Computed values

Al11MnCa (space group C2/m); r2SCAN; K0 76 GPa
GaSc4SiO (space group Cmcm); r2SCAN; single-crystal elastic constant C44 44.1 GPa; single-crystal elastic constant C55 79.6 GPa; single-crystal elastic constant C66 43.8 GPa